Computed values

MgMn2F6 (R-3), (0001) facet, 20.3 Å thin film by PBEsol (remark: doubtful: the cell's symmetry or starting geometry may have kept it from a lower structure) → E_vac − E_CBM 4.27 eV
Nb3Ir4Zn (P4/mmm), (110) facet, 6.1 Å thin film by HSE06 → computed energy band gap 0.00 eV
NiBi2O6 (P4_2/mnm) by SOGGA (remark: doubtful: it includes the strain energy of another functional's geometry) → formation energy -0.87 eV/atom
SrY4Se5 (C2/m), (110) facet, 7.7 Å thin film by rVV10 → density of states within about 0.2 eV of the Fermi energy 0.650 states/eV per atom
NiWO4 (P2/c), Ru atom occupying a Ni lattice site, substitution level 1/4 by PBEsol (remark: not the ground state) → ΔE_sub 0.71 eV
UIrSi (Pnma), neutral He interstitial defect, 24-atom simulation cell, with respect to the elemental phases by PBEsol → formation energy 2.40 eV
CaV2Ga4 (I4/mmm), neutral Ca antisite on the Ga site, 28-atom simulation cell, with respect to the elemental phases by r2SCAN → formation energy 3.23 eV
RuCoGa2 (Fm-3m), (110) surface, 6.2 Å film by HSE12s → WF 4.72 eV